Cu2In2O5 (P21212), start: HSE06 by spin-polarised G₀W₀@HSE06 (with r²SCAN+U's spin-orbit coupling added) -> G0W0(HSE06) quasiparticle gap including SOC 2.92 eV, CBM spin splitting (G0W0+SOC, HSE06 starting point) 0.00 eV, energy of the lowest unoccupied d state above the CBM (G0W0 on HSE06, with SOC) 1.36 eV
Cu2O4Zn (Fd-3m), start: HSE06 by spin-polarised G₀W₀@HSE06 (with r²SCAN+U's spin-orbit coupling added) -> G0W0(HSE06) quasiparticle gap including SOC 2.26 eV, CBM spin splitting (G0W0+SOC, HSE06 starting point) 2.82 eV, energy of the lowest unoccupied d state above the CBM (G0W0 on HSE06, with SOC) 0.00 eV
AlFe2O6V (R3), start: HSE06 by spin-polarised G₀W₀@HSE06 (with r²SCAN+U's spin-orbit coupling added) -> G0W0(HSE06) quasiparticle gap including SOC 2.17 eV, CBM spin splitting (G0W0+SOC, HSE06 starting point) 1.98 eV, energy of the lowest unoccupied d state above the CBM (G0W0 on HSE06, with SOC) 0.00 eV
Ni2Sn3O8 (R-3m), start: HSE06 by spin-polarised G₀W₀@HSE06 (with r²SCAN+U's spin-orbit coupling added) -> G0W0(HSE06) quasiparticle gap including SOC 4.90 eV, CBM spin splitting (G0W0+SOC, HSE06 starting point) 0.00 eV, energy of the lowest unoccupied d state above the CBM (G0W0 on HSE06, with SOC) 1.13 eV